Computed values

1. BaPb2Zr3O9 (space group Amm2): PBEsol average electron effective mass 0.77 m₀
2. MgZnPI (space group P3m1): PET-OMAD-S (machine-learned potential) atomic volume 27.8 Å^3/atom
3. Hf4WSi5 (space group R-3m): PBE (remark: doubtful) density of states within about 0.2 eV of the Fermi energy 0.279 states/eV per atom
4. CdZnO2 (space group P3m1): B3LYP+D4 calculated direct band gap 1.847 eV
5. rhodium monosilicide (space group P21/c), -2.25% equibiaxial strain in (001), other strain components zero: PBE (remark: doubtful) strain energy per atom 24.67 meV/atom
6. MnMoP2 (space group P-3m1): PBE (remark: doubtful: it includes the strain energy of another functional's geometry) heat of formation -0.55 eV/atom
7. KScZr2O6 (space group Pmm2): r2SCAN (remark: doubtful) hole conductivity effective mass (directional harmonic mean) 2.417 m₀
8. YHfRu2 (space group P4/mmm), -1.2% equibiaxial strain in (001): PBE strain perpendicular to the (001) plane 0.823 %
9. Y2InGaS6 (space group P-6m2): HSE06@PBE calculated direct band gap 1.262 eV
10. CoNi4Si10 (space group Immm): PET-OMat-S (machine-learned potential) lowest optical phonon frequency at Γ (imaginary shown as negative) 87.00 cm^-1
11. SrMgH4 (space group P4/mmm): MACE-MPA-0 (machine-learned potential) atomic volume 12.6 Å^3/atom
12. SiGe (space group C2/c): PW91 (remark: doubtful: it includes the strain energy of another functional's geometry) heat of formation 0.02 eV/atom